Simulation summary

[rev-vdW-DF2] solid C10H30O11Si8 (SMILES C[Si]1(C)O[Si]2(C)O[Si]3(C)O[Si](C)(C)O[Si]4(C)O[Si](C)(O2)O[Si](C)(O1)O[Si](C)(O3)O4), molecular crystal, space group Pnna, 8 formula units per primitive cell: mean Si–O bond distance = 1.644 angstrom, mean Si–C bond distance = 1.852 angstrom, closest intermolecular C···H contact = 2.78 angstrom, closest intermolecular Si···H contact = 3.20 angstrom, nearest H–H distance between neighbouring molecules = 2.29 angstrom